Calculated properties

With r2SCAN meta-GGA, we obtain for a neutral nickel-site vacancy (V(Ni)) in ZrNi₉In₂ intermetallic in R3̄m (Ni-rich growth, Wyckoff site 3b at x = 0, y = 0, z = 0.5) an unrelaxed formation energy E_f of 0.90 eV and a change in total magnetic moment of 0.6 μB.

With r2SCAN meta-GGA, we obtain for the Bi₂Cu₂O₂TeS (102) surface in P4mm (Cu termination above O and S, from the bulk band edges) an E_vac − E_CBM of 4.04 eV.